Computed values

According to LDA on r²SCAN+rVV10 geometries, an unsupported (001) nanosheet comprising 6 cationic layers of m-ZrO2 (P21/c) ((2×1) slab cell, clean, 2 Gd-for-Zr substitution and 1 V_O per 54 Å² surface unit cell, dopants at the slab centre) (remark: not checked against measurements; includes the doped film's leaving its phase) has a solution energy E_sol referenced to C-type Gd2O3 and monoclinic ZrO2 of -0.034 eV per Gd and a size of the change in the vacuum-level discontinuity caused by doping of 0.03 eV.